Simulation summary

crystal & space group & case & functional & remark & result \\
\hline
Ba2CaTe3 & P-3m1 & - & WC & - & calculated band gap 1.44 eV \\
Mg3CdHf4Ni6 & Pm & at the lattice parameters of Mg3CdHf4Pt6 & rVV10 & doubtful: the average over energy may be far from the value at the Fermi level itself, and can even change the other way & density of states within about 0.4 eV of the Fermi level 0.807 states/eV per atom \\
NaAg3HfTe4 & P-43m & - & PBEsol & - & electron effective mass 0.57 electron masses \\
FeO4 & I-42m & - & PET-OMat-S+D3(BJ) (machine-learned potential) & - & elastic constant C44 6.27 GPa; Poisson's ratio (Hill average) 0.052 \\
MnNi2Bi & P4/mmm & - & PET-OMat-S (machine-learned potential) & - & formation energy 0.20 eV per atom \\
SrGe2Br6 & C2/m & - & r²SCAN+rVV10 & - & formation energy -1.34 eV per atom \\
RbAuH2S2 & Pm & - & SevenNet-l3i5+D3(BJ) (machine-learned potential) & doubtful: it relaxed to a cell whose proportions differ from the given one's by over 8% & shear modulus (Hill average) 6.53 GPa; Young's modulus (Hill average) 17.17 GPa; Poisson's ratio (Hill average) 0.314; longitudinal speed of sound in a polycrystal 2.270 km/s; transverse speed of sound in a polycrystal 1.181 km/s; elastic Debye temperature 143.5 K \\
SrGeTe2 & P4/mmm & - & r2SCAN & - & calculated band gap 0.98 eV \\
Mn2Co3Ge & P-3m1 & - & LDA & - & density of states within about 0.2 eV of the Fermi level 0.372 states/eV per atom; spin polarisation near the Fermi level 98.16 %; largest spin moment on one atom 2.782 μB \\
Ti4Mo & R-3m & - & LDA & - & density of states within about 0.2 eV of the Fermi level 1.161 states/eV per atom \\
Yb2AgAuIn4 & Amm2 & - & r2SCAN & - & volume 23.3 Å³ per atom \\
ZrNi4Sb & F-43m & +2.4% biaxial strain in the (001) plane, other dimensions held & HSE06 & - & density of states within about 0.2 eV of the Fermi level 0.143 states/eV per atom; spin polarisation near the Fermi level -1.65 %; largest spin moment on one atom 0.491 μB \\
FeNi3S4 & P-43m & - & r2SCAN & doubtful; without LO-TO splitting & highest zone-center phonon 394 cm⁻¹ \\
KDyO2 & R-3m & - & r2SCAN & - & mean Fermi velocity 0.584 10⁵ m/s; spin polarisation near the Fermi level -100 %; largest spin moment on one atom 4.813 μB \\
KNa2P & R3m & - & PBEsol & - & formation energy -0.25 eV per atom \\
AgGa4AlSe8 & P-42m & - & PBEsol+D3(BJ) & doubtful: it includes the strain energy of another functional's geometry & formation energy -0.49 eV per atom \\